Calculations on a FeCoPt2(110) slab (space group #123) with r²SCAN yield a surface energy of 2.4 J/m2.